earliest transition state on the aqueous H2O2 oxidation path of the Ge-S bond of the GeS2 cluster GeH2(OH)-SGeH3, 3 further explicit waters, etchant at 1 mol/L, multistep oxidation; at this point: S-O forms and O-O breaks by B3LYP-D4/C-PCM => interatomic distance r(Ge-S) for the bond to the departing group 2.290 Å, magnitude of the imaginary wavenumber 447 cm-1